DFT results

Within HSE06, tetragonal YLuNi$_2$Sb$_2$ (space group P-4m2) (remark: doubtful: it includes the strain energy of another functional's geometry) is found to have an YNiSb–LuNiSb mixing energy (F-43m endmembers as reference) of 1.889 meV atom⁻¹.